DFT results

| crystal | symmetry | case | functional | remark | result |
|---|---|---|---|---|---|
| TaB2 | P6/mmm | O trapped at a vacancy of Ta, O next to 2 B, including the vacancy's formation, O taken from H2O with release of H2, removed Ta referred to the pure element | PBEsol on rescaled r2SCAN geometries | not checked against measurements; the real crystal is probably full of vacancies, unlike this ideal one | E_sol (no ZPE) 3.77 eV; E_sol incl. r2SCAN ZPE 3.59 eV |
| wurtzite-structure Zn0.67Mg0.33O with 4.17% of its cation sites occupied by Be | - | zero stress, single Zn30Mg16Be2O48 SQS, homogeneous polarization switching via the nonpolar h-BN-like phase | GGA-PBEsol | the same calculation in r2SCAN+rVV10 missed its lab check; real films switch at far lower fields | E_c,int from the path's maximum slope, forward direction 14.0 MV/cm; intrinsic E_c from the steepest slope of the path (backward) 13.7 MV/cm |
| amorphous mixed oxide of indium, gallium and zinc in the atomic proportions 4:1:1 | - | O atom (neighbours In at 2.06 Å (which has 6 O), In at 2.06 Å (5 O), In at 2.20 Å (6 O)), defect-free, melt-quenched sample 5, broadened by 1 eV, energy scale aligned to the experimental peak of ZnO | LAK with a full core hole on r2SCAN geometries | not checked against measurements; a learned potential made the glass | maximum cross-section σ_max of the 1st of 2 O K-edge absorption peaks 1.03 Mb; absolute height of the 2nd of 2 peaks in the oxygen K-edge absorption spectrum 0.87 Mb |
| perovskite BaTiO3 with 3 Ba replaced by Nd and 3 Ti by Al in a supercell of 8 formula units | - | one quasirandom arrangement, vanishing stress tensor, sp. gr. P1, pseudocubic directions labeled so that a ≤ b ≤ c | GGA-PBEsol | not checked against measurements; the cell is polar, so this may be a frozen ferroelectric's response; includes local shifts around the defects | polarization estimated from nominal ionic charges 8.8 μC cm⁻² |
| clean (10-10) surface of AlN | - | surface N atom (bonded to 3 Al, and to Si of the adsorbate; 0.2 Å above the adsorbate-free surface's top heavy atom) beside reacted SiMe3(NHSiMe3) (split into C5H16NSi2 (on Al and N) and CH3 (on Al)), areal coverage of 0.59 per square nanometer | HSE06 ΔSCF on r2SCAN+rVV10 geometries | its lab check passed, but had no case like this; other products may be lower | N 1s core ionization energy (relative to the vacuum level of the surface with no adsorbate, calibrated using one experimental peak) 402.03 eV; N 1s BE shift from the substrate signal 0.90 eV |
| tetragonal Ti2CN | I41/amd | Sb_{C}, alloy with an ordered atomic arrangement | RPBE on r2SCAN geometries | not checked against measurements | dissolution energy of Sb with bulk Sb and diamond as reference states 8.05 eV |
| N2H4* dissociation to NH2NH* and H* on the Rh(111) surface at a Cp precoverage of 1.9 nm⁻² | - | slab area 1.57 × 10⁻¹⁴ cm² per cell | harmonic transition-state theory on optB88-vdW//rev-vdW-DF2 | the same calculation in rev-vdW-DF2 missed its lab check on clean surfaces' barriers | log₁₀ of the forward rate constant k_f (s⁻¹) at 200 °C 4.8; log₁₀ of the forward rate constant k_f (s⁻¹) at 300 °C 6.0; log₁₀ of the forward rate constant k_f (s⁻¹) at 400 °C 6.9; log10 of the reverse rate coefficient in s⁻¹ per surface site at 300 °C, for unit coverages of the reacting species 3.6 |
| the gas-phase reaction BH2N(C(CH3)(NCH(CH3)2))(CH(CH3)2) → CH3CH(CH3)NC(CH3)NC(CH3)CH3 + BH3 | - | - | transition-state theory on ωB97M(2)//PBE0-D3(BJ) with Lindemann falloff | the same calculation in ωB97M-V missed its lab check on main-group rates; the saddle lies below the separated products | log10 of the upper limit to the rate constant in s⁻¹ at 300 °C in 100 Pa of N2 -2.7 |
| regular O atom (as a self-trapping site) near the interface of SiO2 on the polar faces of 4H-SiC (model 3) | - | 1.0 Å from interface 1 on the amorphous SiO2 side, Si-face (0001) 4H-SiC/SiO2 interface, bonded to 2 Si atoms | HISS | one site in one model; shallow levels aren't counted | energetically favoured defect charge q throughout the energy gap of 4H-SiC 0.00 e |
| CH3OH* dissociating to CH3O* + H* on Ir(111) at 2.5 Me-amd/nm² | - | 1.61 nm² cell, Me-amd: N,N'-dimethylacetamidinate | optB88-vdW//rev-vdW-DF2 | not checked against measurements | surface reaction energy ΔE, each adsorbate in its own cell 0.16 eV |
| orthorhombic NiSi (nickel monosilicide) | Pnma | N–N complex, with each N sitting off-centre in its own Ni vacancy,, isostructural with MnP, 96 atomic sites per supercell | RPBE on rescaled r2SCAN geometries | not checked against measurements; may include binding to the vacancy beside N; the two sharing one site, which wasn't tried, may be lower; the interaction reaches far, so further shells and periodic images may matter | E_bind for the most energetically favourable geometry found (positive if bound) 1.488 eV |
| clean Au(111) | - | Cl atom (in Cl4Mo; bonded to Mo, and to Au of the surface; one of 2 alike) of the adsorbed product of the step MoCl5 → MoCl4* + Cl*, areal coverage of 0.86 per square nanometer | r2SCAN ΔSCF on r2SCAN+rVV10 geometries | not checked against measurements; the real surface's full reconstruction is left out; the product may have lower forms | ΔBE(Cl 2p3/2) vs. Cl bonded to H in HCl(g) (adsorbate-free surface work function Φ added) -4.63 eV; Cl 2p3/2 BE shift, initial-state part (adsorbate-free surface WF added, reference: Cl bonded to H in gas-phase HCl) -0.36 eV; electronic relaxation part of the work-function-corrected chlorine 2p3/2 XPS shift vs. Cl attached to H in HCl vapour (Φ of the adsorbate-free surface added) -4.27 eV |
| beta-gallia | C2/m | (F_{O} + Ca_{Ga}) complex, most stable geometry for each charge state | HSE06 | not checked against measurements | defect relaxation volume in charge state +1 at E_F = E_VBM 14.0 Å^3; relaxation volume in charge state +1 with the Fermi level at the conduction band minimum 21.4 Å^3 |
| hydroxylated anatase TiO2(001) surface (4.7 terminal OH/nm²) | - | N atom (in C6H18N3O3Ti; bonded to 2 C and Ti; one of 3 alike) of the adsorbed product of the step O-Ti(NMe2)3* + O3 → O-Ti(NMe2)2(NMeCH2-OOOH)* (earlier: Ti(NMe2)4 binds at O-H and loses NMe2 as HNMe2), areal coverage of 0.78 per square nanometer | PBEsol ΔSCF on r2SCAN+rVV10 geometries | not checked against measurements; the real surface's full reconstruction is left out; the product may have lower forms | N 1s binding energy shift relative to N bonded to 2 C and Ti in gas-phase TDMAT 0.41 eV |
| hydroxylated monoclinic HfO2(-111), with 2.3 terminal OH and 2.3 bridging OH per nm² | - | Ga atom (in C4H10Ga; bonded to 2 C, and to 2 O of the surface) of the adsorbed product of the step O-H* + GaEt3 → O-GaEt2* + C2H6, coverage 0.76 per nm² | r2SCAN ΔSCF on r2SCAN+rVV10 geometries | its lab check passed, but had no case like this; its calibration, in a metal, may not carry over; the product may have lower forms | Ga 2p3/2 core ionization energy (relative to the vacuum level of the surface with no adsorbate, calibrated using one experimental peak) 1121.77 eV |
| Zn(ads) on Mo(110) predosed with Zn to 14.3 atoms per nm² | - | slab area 1.75 × 10⁻¹⁴ cm² per cell | rev-vdW-DF2 | this method missed its lab check on clean surfaces | adsorption energy, with more negative values meaning stronger binding -0.68 eV |
| diffusion of aluminum in bulk copper | - | - | rev-vdW-DF2 | the same calculation in r2SCAN missed its lab check | diffusion activation energy Q, including any defect formation 1.77 eV |
| amorphous In-Ga-Zn oxide (In:Ga:Zn = 1:1:2) | - | In atom (bonded to 5 O and 1 H; to 5 O without the defect; 1.97 Å from the defect) at interstitial H (charge -1; as H on metal; nearest metals Zn at 1.7 Å, In at 2.0 Å, In at 2.8 Å, Zn at 3.1 Å and Ga at 3.4 Å) | r²SCAN | such values missed their lab check, which had only other elements; a learned potential made the glass; usually not the lowest form at this charge | ¹¹⁵In NMR quadrupolar coupling parameter C_Q 194 MHz; η (EFG) 0.40 |
| Si-N cleavage reaction in silicon nitride wet etching by aqueous HF2⁻ (model cluster Si(NH2)3-NH2) | - | extra explicit waters: 2, etchant: 1 M, mechanism: associative | ωB97M-V/C-PCM//B3LYP-D4 | this method missed its lab check; the change with temperature is unreliable; ωB97M-V's Si-N barriers are far below those from measured etch rates | log10 of the reaction rate per bond in 1/s from the Eyring equation at 80 °C with 1 M etchant 3.4 |
| (101) surface of α-cristobalite SiO2 with 4.9 Q³ silanols per nm² | - | reaction O-WF5* + glycol → O-WF4(OCH2CH2OH)* + HF (co-reactant's ligand exchange; following O-H* + WF6 → O-WF5* + HF; the grafted W is bonded to one O of the surface), simulation box cross-sectional area: 1.63 nm2 | transition-state theory on HSE06-D3(BJ)//r2SCAN+rVV10 with a ωB97M-V cluster correction | r2SCAN+rVV10 missed its lab check on barriers | log10 of the rate constant (s⁻¹) for reaction from the adsorbed state at 400 °C 4.2 |
| reaction between HCl and In(OH)2(OInCl2(H2O))(H2O) in water yielding InCl3(H2O) and In(OH)3(H2O) | - | in pure water, 1 M undissociated molecules, continuum solvation only | PBE0-D3(BJ)/SMD//B3LYP-D4 | checked against only a few measurements | free-energy change ΔG from reactants to products at 25 °C -38.8 kJ/mol |
| amorphous In-Ga-Zn oxide (In:Ga:Zn = 1:4:1) | - | O atom (bonded to 3 Ga; 3.43 Å from the defect) at an O vacancy (charge +2; the missing O was bonded to 2 Ga and 2 Zn; nearest metals Ga at 2.0 Å, Zn at 2.4 Å, Ga at 2.8 Å, Zn at 2.9 Å and Zn at 3.3 Å) | r²SCAN | such values missed their lab check; a learned potential made the glass | ¹⁷O C_Q 5.68 MHz; η (EFG) 0.78 |
| [Cr(H3SiO4)(OH)(H2O)4]⁺ cation in water | - | octahedral, quartet, ligand bound by 1 O, protonated at O ×3; ligand, in any protonation state: silicate | B3LYP-D4/C-PCM with no outer waters | - | largest harmonic wavenumber 3814 cm-1 |
| Si3N4 on Si(001) | - | Si atom (bonded to 3 Si at 2.33 to 2.38 Å; 2.3 Å from the defect's centre; 2.6 Å into the Si from the interface) at interstitial H (charge -1; 1.0 Å into the Si from the interface) in a stack | HSE06 ΔSCF | atoms' shifts narrowly missed their lab check; one small model of the interface; the frozen core made Si's shifts 12% too large in test molecules | Si 2p CLS vs. the average BE inside defect-free Si -1.24 eV |
| Ti-doped β-Ga2O3 (C2/m, 1.67% of Ga sites substituted, 6.3×10²⁰ cm⁻³) | - | ordered neutral dopants, site CN = 6 (O neighbors), undoped-host lattice (r2SCAN), w/o SOC | LAK on r2SCAN geometries | not checked against measurements; one dopant per cell can't show mixed charge states; dopant states pin the Fermi level, so the carrier count is an estimate | n/N_D 0.07 |
| amorphous indium zinc oxide with an atomic In:Zn ratio of 2:1 | - | O atom (bonded to 4 In at 2.14 to 2.28 Å), non-defective cell, melt-quench realization 6 | r²SCAN | such values missed their lab check; a learned potential made the glass | ¹⁷O C_Q -2.66 MHz; η (EFG) 0.40 |
| clean Si(100)-p(2×2) buckled-dimer surface after addition of 8.5 Cl atoms per nm² | - | recoil ejection of SiCl2 from the surface, individual trajectory after a 6.226 eV surface-normal kick toward the vacuum on SiCl2 as a whole, linked to the slab by 2 Si–Si bonds, its Si located 3.57 Å below the uppermost atom, 1.18 nm² cell at 0 K | r2SCAN molecular dynamics | - | SiCl2 kinetic energy perpendicular to the surface at 401.81 fs 0.17 eV; SiCl2 kinetic energy perpendicular to the surface at 489.25 fs 0.17 eV; SiCl2 kinetic energy perpendicular to the surface at 572.72 fs 0.18 eV |
| amorphous mixed oxide of indium, gallium and zinc in the atomic proportions 5:1:3 | - | O atom (bonded to 1 Ga and 2 Zn; 2.87 Å from the defect) at an O vacancy holding two H (charge 0; as two H on metals; the missing O was bonded to 2 In, 1 Ga and 1 Zn; nearest metals Zn at 2.1 Å, Ga at 2.1 Å, In at 2.2 Å, In at 2.3 Å and In at 3.4 Å) | r²SCAN | not checked against measurements; a learned potential made the glass; with the core hole its sign may differ | initial-state O 1s core-level binding energy shift relative to the O average in the defect-free film -0.36 eV; ΔE_B(O 1s, initial state) with respect to the same site in the defect-free cell 0.10 eV |
| uncoated rutile-phase SnO2(110) | - | ordered monolayer of the carboxylic acid C9H18O2 (R-COOH → RCOO* + H*, R = octyl, H* on a surface anion) | BEEF-vdW on rev-vdW-DF2 geometries | this kind of calculation missed its lab check; sensitive to the slab's thickness; at one density or more, not every molecule is bonded to the surface; at one density or more, protons moved, so the layer isn't quite the equation's product | optimal packing density among 2.33, 3.11 and 4.66 (lowest energy per molecule) 2.33 molecules/nm² |
| reaction Si2Cl6* → 2 SiCl3* on Ni-terminated δ-Ni2Si(100) (axes b < a < c) precovered with 1.9 CH2CHCH2 per nm² | - | slab area 1.05 × 10⁻¹⁴ cm² per cell | harmonic transition-state theory on optB88-vdW//rev-vdW-DF2 | the same calculation in rev-vdW-DF2 missed its lab check on clean surfaces' barriers; the barrier may be too high, as the path starts above the reactants' lowest state; the layer rearranges into a higher form than its reference, and a lower one may exist; may be too fast, as any rise to the separated fragments isn't counted | log₁₀ of the forward rate constant k_f (s⁻¹) at 200 °C -0.8; log₁₀ of the forward rate constant k_f (s⁻¹) at 300 °C 1.8; log₁₀ of the forward rate constant k_f (s⁻¹) at 400 °C 3.6; log10 of the reactive sticking probability at 300 °C, assuming no blocking by the layer -6.1 |
| hexagonal Ru (ruthenium metal) | P63/mmc | cleavage along a (0001) plane doped with Co at Ru sites, cobalt sheet concentration 15.79/nm², equivalent to 1 in each primitive planar cell, neutral supercell, split at an interlayer distance of 2.13 Å | PBEsol on rescaled r2SCAN geometries | not checked against measurements | change in rigid work of separation per Co atom relative to the pure crystal -0.24 eV; maximum traction under rigid separation (estimated at the r2SCAN peak-traction opening) 36.4 GPa; peak traction change Δσ_max/σ_max,0 relative to the pure crystal (estimated at the r²SCAN peak opening) -11.5 % |
| otherwise clean InP(110) surface | - | reaction Cl* + H* → HCl(g) (recombinative desorption) at two bonded surface atoms (In-Cl and P-H), slab model with a 1.47 nm² lateral cell | rev-vdW-DF2//r2SCAN+rVV10 | r2SCAN+rVV10 missed its lab check on barriers | ΔE‡ 1.28 eV; barrier for the back reaction of the adsorbed products 0.20 eV; overall activation energy, largest rise from any state to a later one, with desorption included 1.36 eV |